With rev-vdW-DF2, we obtain for Al(CH3CH(CH2)CH3)(iPr-amd) adsorbed on Al-terminated θ-CuAl2(001) (iPr-amd: N,N'-diisopropylacetamidinate) a ΔΦ_ads at an area of 1.83 nm² per adsorbate of -0.52 eV and a largest harmonic frequency of the adsorbed species of 3058 cm-1. With r2SCAN+rVV10, we obtain for ZnEt2 adsorbed on bare Ti(0001) (coverage 0.84 per nm², intact) (remark: the slab's magnetism is unchecked; the slab's magnetism is probably much exaggerated; at best metastable, as a reacted form is lower in r2SCAN+rVV10) an adsorbate-induced work-function shift, Δφ of -0.39 eV and an unsigned net spin moment of the adsorbate by Hirshfeld population analysis of 0.33 μB. Calculations on C2H2 on the bare (010) surface of orthorhombic NiSi (Pnma, b the shortest lattice parameter) (associative (non-dissociative) adsorption at 0.89 nm⁻²) with r2SCAN+rVV10 (remark: the thin slab distorts; the surface is metastable, as it has a lower form) yield an adsorbate-induced work-function shift, Δφ of -0.22 eV. Calculations on H/Al3Sc(111) (Al/Sc termination, N precoverage 14.6 nm⁻²) (surface cell area 1.16 nm²) with rev-vdW-DF2 (remark: the surface itself rearranges; the layer rearranges into a lower form than its reference; may include a further rebuilding of the surface) yield a ΔWF on adsorption of -0.15 eV and a largest harmonic frequency of the adsorbed species of 1235 cm-1.